Simulation summary

Calculations on K2 O13 Ti6 (space group C2/m) with r2SCAN+rVV10 yield an energy of formation of -3.20 eV per atom. With HSEsol, we obtain for Na2AuP (space group Cmcm) an energy of formation of -0.49 eV per atom. With DFT (PBE), we obtain for Li1 Tb1 Te2 (space group P3m1) an energy of formation of -1.29 eV per atom. Calculations on Be10 C7 Ce2 (space group I4/mmm) with DFT (PBE) yield an energy of formation of -0.20 eV per atom. Calculations on N1 V1 Zr1 (space group P4/nmm) with DFT (PBE) yield an energy of formation of -1.20 eV per atom. With r2SCAN+rVV10, we obtain for Cl3 Pd1 (space group C2/c) an energy of formation of -0.66 eV per atom. In the lab, O1 Rb2 (Fm-3m) shows a formation enthalpy of -339 kJ/mol (298 K). With r2SCAN meta-GGA, we obtain for O1 Rb2 (space group P-62m) an energy of formation of -1.02 eV per atom. Calculations on Cl4 Cu2 Pd1 (space group C2/m) with HSEsol yield an energy of formation of -0.65 eV per atom. Calculations on Al2 Mg2 O9 Si2 (space group P-3c1) with r2SCAN meta-GGA yield an energy of formation of -2.98 eV per atom. With r2SCANh, we obtain for Ba2 O6 Sn1 Ti1 (space group Fm-3m) an energy of formation of -2.95 eV per atom. With r2SCAN meta-GGA, we obtain for Ca1 Li2 O4 Zr1 (space group I-4m2) an energy of formation of -2.98 eV per atom. Calculations on Ca2RuH4 (space group I4/mmm) with r2SCANh yield an energy of formation of -0.60 eV per atom.